Computed values

crystal & case & method & remark & result \\
\hline
bare Al(111) & C atom (bonded to H and 2 C, and to Al of the surface) of intact adsorbed CoCp(CO)2, coverage 0.91 per nm² & r2SCAN ΔSCF on r2SCAN+rVV10 geometries & its lab check passed, but had no case like this; partly dissociated, with a bond stretched by over 18% & C 1s core-level binding energy (CLBE, Fermi-level reference, aligned to one measured peak) 283.66 eV \\
dehydrated a-SiO2 surface carrying free OH groups (1.4 per nm²) alongside strained, exposed Si atoms & C atom (in C2H8NSi; bonded to 3 H and N; one of 2 alike) of reacted SiH3(NMe2) (split into C2H8NSi (on O) and H (on Si)), surface coverage 0.69 nm⁻² & HSE06 ΔSCF on r2SCAN+rVV10 geometries & its lab check passed, but had no case like this; one small patch, and a learned potential made the glass; the surface is metastable, as it has a lower form; other products may be lower & C 1s BE (vs. E_vac of the adsorbate-free surface, one-point calibration to experiment) 291.38 eV \\